cubic nickel (Ni) [Fm-3m, No. 225], B-steps, running along a close-packed direction with triangular microfacets, on the (111) surface, no reconstruction, monolayer-high, from the (221) vicinal surface with 7.1 Å wide terraces / PBEsol (remark: such dipoles came out smaller than the few measured ones) / electric dipole moment of one repeat length of step (positive for work function change ΔΦ < 0): 0.164 D
cubic iridium (Ir) [Fm-3m, No. 225], [001] step on the (110) surface, no reconstruction, monolayer-high, from the (320) vicinal surface with 6.8 Å wide terraces / RPBE on rescaled PBEsol geometries (remark: rough, as it depends on the slab's thickness; such dipoles came out smaller than the few measured ones) / electric dipole moment of one repeat length of step (positive for work function change ΔΦ < 0): 0.003 D
Rh [Fm-3m], step along [1-10] on the (110) surface, unreconstructed, one layer high, from the vicinal (7 7 -1) surface with terraces 13.2 Å wide / r2SCAN+rVV10 on rescaled PBEsol geometries (remark: run without spin, though a magnetic state lies lower; rough, as it depends on the slab's thickness; such dipoles came out smaller than the few measured ones) / electric dipole moment of one repeat length of step (positive for work function change ΔΦ < 0): -0.070 D
cubic platinum (Pt) [Fm-3m, No. 225], [010] step on the (100) surface, no reconstruction, monolayer-high, from the (401) vicinal surface with 7.8 Å wide terraces / RPBE on rescaled PBEsol geometries (remark: such dipoles came out smaller than the few measured ones) / electric dipole moment of one repeat length of step (positive for work function change ΔΦ < 0): 0.163 D
Ti [P63/mmc], open step along [1-100] on the (0001) surface, unreconstructed, one layer high, from the vicinal (11-27) surface with terraces 5.1 Å wide, mean of two alternating steps / RPBE on rescaled PBEsol geometries (remark: such dipoles came out smaller than the few measured ones) / electric dipole moment of one repeat length of step (positive for work function change ΔΦ < 0): 0.677 D
hexagonal cobalt metal (Co) [P63/mmc, No. 194], [0001] step on the (10-10) surface, monolayer-high step on the unreconstructed (6-1-50) vicinal surface, 13.5 Å wide terraces with closely spaced top two planes, PBEsol minimum-energy edge termination with 7-fold coordinated Co as its least coordinated atom / r2SCAN+rVV10 on rescaled PBEsol geometries (remark: such dipoles came out smaller than the few measured ones) / electric dipole moment of one repeat length of step (positive for work function change ΔΦ < 0): 0.144 D